DFT results

* Ta diffusing along the Σ11 (113)[11̄0] STGB of fcc Rh: r²SCAN (remark: this method missed its lab check) Ta_Rh–V_Rh pair migration barrier along [11̄0] 0.89 eV, Ta_Rh–V_Rh pair migration barrier along [332̄] 1.93 eV